DFT results

An O atom (bonded to 1 In, 1 Ga and 1 Zn; 2.32 Å from the defect) at an O vacancy holding two H (charge 0; as two H on metals; the missing O was bonded to 2 Ga and 1 Zn; nearest metals Zn at 1.8 Å, Ga at 2.0 Å, Ga at 2.2 Å, In at 3.6 Å and Zn at 3.7 Å) in amorphous InGaZnO4 (cooled at 270 K/ps) was studied in r²SCAN (remark: not checked against measurements; a learned potential made the glass; includes a lasting rearrangement of the glass; with the core hole its sign may differ), where its initial-state O 1s core-level shift (CLS) from the mean O binding energy in the defect-free film equals 0.12 eV and its initial-state chemical shift of the O 1s XPS binding energy from the same atom's defect-free value equals 0.28 eV.